Ba₃Be₃As₂PH₃ (No. 146) (biaxially strained by +2.4% in the (101̄0) plane, cell otherwise fixed) was studied in DFT-PBEsol, where its average in-plane stress (tensile positive) equals 3.131 GPa. Within DFT-PBEsol, MnCo₇ (No. 225) (biaxially strained by +2% in the (001) plane, cell otherwise fixed) is found to have an average in-plane stress (tensile positive) of 7.553 GPa. HfZrIr2Co2In2 (P-4m2) (-2.4% biaxial strain in the (001) plane, other dimensions held) was studied in DFT-PBEsol, where its average in-plane stress (tensile positive) equals -10.81 GPa. Mg₃Pd₄Ga₂ (No. 164) (biaxially strained by +2.4% in the (0001) plane, cell otherwise fixed) was studied in DFT-PBEsol, where its average in-plane stress (tensile positive) equals 5.980 GPa. Cs₆TeSO₈F₂ (No. 216) (biaxially strained by +3% in the (111) plane, cell otherwise fixed) was studied in DFT-PBEsol, where its average in-plane stress (tensile positive) equals 1.436 GPa. SiGe3N4O2 (P1) (+4.5% biaxial strain in the (001) plane) was studied in DFT-r2SCAN, where its average in-plane stress (tensile positive) equals 10.48 GPa. Within DFT-PBEsol, BaRh₃Sn₂ (No. 191) (under biaxial strain of -2% in the (112̄0) plane) is found to have an average in-plane stress (tensile positive) of -5.311 GPa. Sr₂CuPd₃P₄ (No. 115) (under biaxial strain of -1.5% in the (001) plane) was studied in DFT-PBEsol, where its average in-plane stress (tensile positive) equals -2.245 GPa. Within MACE-MPA-0 (machine-learned potential), Sc₂Al₃BN₆ (No. 146) (under biaxial strain of +2% in the (0001) plane) is found to have an average in-plane stress (tensile positive) of 4.263 GPa. Sb₂InSn (No. 123) (under biaxial strain of -3% in the (001) plane) was studied in DFT-PBEsol, where its average in-plane stress (tensile positive) equals -5.886 GPa. In₂Ga₂SeTe₃ (No. 160) (biaxially strained by -3.6% in the (0001) plane, cell otherwise fixed) was studied in DFT-r2SCAN, where its average in-plane stress (tensile positive) equals -4.256 GPa. lanthanum orthoarsenate (No. 141) (under biaxial strain of -2% in the (001) plane) was studied in DFT-r2SCAN, where its average in-plane stress (tensile positive) equals -4.154 GPa. Within vdW-DF2, Sc2ZnSb4 (P-4m2) (+1.6% biaxial strain in the (001) plane, other dimensions held) is found to have an average in-plane stress (tensile positive) of 1.786 GPa. Within DFT-r2SCAN, U₃ReO₁₂ (No. 229) (under biaxial strain of +0.75% in the (110) plane) is found to have an average in-plane stress (tensile positive) of 1.671 GPa. Within DFT-r2SCAN, YbCo₂Ga₂ (No. 139) (under biaxial strain of -3% in the (001) plane) (remark: doubtful) is found to have an average in-plane stress (tensile positive) of -3.412 GPa. Ni₂Ag₂In₅Bi (No. 156) (under biaxial strain of -3% in the (0001) plane) was studied in DFT-HSE06, where its average in-plane stress (tensile positive) equals -2.651 GPa. Within DFT-HSE06, Ba2ZnAl (Imm2) (-1.5% biaxial strain in the (100) plane) is found to have an average in-plane stress (tensile positive) of -0.929 GPa. Within DFT-r2SCAN, L21 MnCo₂Ge (under biaxial strain of +3% in the (001) plane) is found to have an average in-plane stress (tensile positive) of 8.074 GPa. Hf₂Zr₃N₄ (No. 164) (under biaxial strain of +3% in the (0001) plane) was studied in DFT-r2SCAN, where its average in-plane stress (tensile positive) equals 11.84 GPa. Within DFT-PBEsol, RbGaHf2O6 (P4/mmm) (+4.5% biaxial strain in the (110) plane) is found to have an average in-plane stress (tensile positive) of 11.87 GPa. Within DFT-r2SCAN, Cu4P3S4 (P-1) (-2.4% biaxial strain in the (001) plane, other dimensions held) is found to have an average in-plane stress (tensile positive) of -3.513 GPa. w-indium(III) nitride (biaxially strained by +2.25% in the (0001) plane, cell otherwise fixed) was studied in DFT-r2SCAN, where its average in-plane stress (tensile positive) equals 6.745 GPa. Sr₂Zn₃Ga₄Si (No. 115) (under biaxial strain of +1.6% in the (001) plane) was studied in DFT-PBEsol, where its average in-plane stress (tensile positive) equals 1.352 GPa. SnSc₆Te₁₀ (No. 166) (biaxially strained by +3% in the (0001) plane, cell otherwise fixed) was studied in rVV10, where its average in-plane stress (tensile positive) equals 2.365 GPa.